Computed values

According to r2SCAN, Zn at the fcc Rh Σ9 (221)[1-10] symmetric tilt GB (substituting on the most open Rh site, one solute atom per 0.87 nm²) (remark: this method missed its lab check) has a ΔE_seg (bulk Rh substitutional reference, negative = exothermic segregation) of -0.06 eV.